We ran r²SCAN on the (001) surface of NbAu2 (Cmcm) (12.0 Å film) and found that its surface energy is 1.12 J/m2.
We ran PBEsol on ordered Zr0.5Ti0.5Fe (110) (P4/mmm) (t_film = 4.3 Å) and found that its surface energy is 2.17 J/m2.
When Ag4 Au3 (010) (Immm) (t_film = 4.1 Å) is calculated with EAM (force field), the surface energy is 1.02 J/m2.
When the (001) surface of Cr2AgS4 (C2/m) (15.8 Å film) is calculated with PET-OMat-S (machine-learned potential), the surface energy is 0.71 J/m2.
We ran r²SCAN on B1 Bi1 S4 Sr1 (110) (C2/m) (t_film = 11.2 Å) (remark: doubtful: the cell, or its vacuum, may be too small for this result) and found that its surface energy is 0.36 J/m2.
We ran r²SCAN on Mg4 Sc1 Zn5 (110) (P4/mmm) (t_film = 9.2 Å) and found that its surface energy is 0.90 J/m2.
When the (11-20) surface of TlCdAsBr6 (P312) (10.4 Å film) is calculated with r²SCAN, the surface energy is 0.13 J/m2.
We ran r²SCAN on Bi4 Rh1 (110) (P4/nbm) (t_film = 19.9 Å) and found that its surface energy is 0.45 J/m2.
When Ba1 Cr1 O4 Sr1 (100) (P21/m) (t_film = 11.1 Å) is calculated with r²SCAN, the surface energy is 0.72 J/m2.
We ran HSE06 on Ag1 Bi1 Mg1 (110) (F-43m) (t_film = 11.7 Å) (remark: doubtful: it includes the strain energy of another functional's geometry) and found that its surface energy is 0.52 J/m2.
We ran MACE-MPA-0 (machine-learned potential) on the (100) surface of TiFe2Al5 (I4/mmm) (9.8 Å film) and found that its surface energy is 1.81 J/m2.
When Po1 Y1 (10-10) (Fm-3m) (t_film = 5.1 Å) is calculated with HSE06 (remark: doubtful: it includes the strain energy of another functional's geometry), the surface energy is 0.26 J/m2.